First-principles data

Formula & Method & Energy relative to the starting structure [eV] \\
\hline
Si: silicon with 2 Pt and 2 H added, in charge state −2, structure 4dc71c & r²SCAN & -0.82 \\
HfO2: monoclinic HfO2 with 1 Cu, 1 F and 1 H added, and 1 O removed, in charge state +1, structure 37d7fc & PBEsol & -0.58 \\